[HSE06 hybrid DFT] interstitial H near the interface of nitrided SiO2 on 4H-SiC(11-20), 1.5 Å into the amorphous SiO2 from interface 2, bonded to 1 N at charge +1, bonded to 1 Si at charge -1 (remark: one site in one model; its depth differs with its charge; this method missed its lab check): transition level above valence band of 4H-SiC (+1/-1) = 2.57 eV, transition level below conduction band of 4H-SiC (+1/-1) = 0.56 eV, transition level above valence band of amorphous SiO2 (+1/-1) = 5.16 eV, transition level below conduction band of amorphous SiO2 (+1/-1) = 2.31 eV